Simulation summary

Q: What does r²SCAN+rVV10 give for SnSr2GeTe4 (#10)?
A: The formation energy is -1.0 eV/atom.

Q: What does r2SCAN give for ReRbF8 (#129)?
A: The formation energy is -2.5 eV/atom.

Task: estimate the r²SCAN+rVV10 result for IF7 (#41).
Answer: formation energy -1.5 eV/atom

Q: What does r²SCAN+U give for RbMoF4 (P21/c)?
A: The formation energy is -2.9 eV/atom.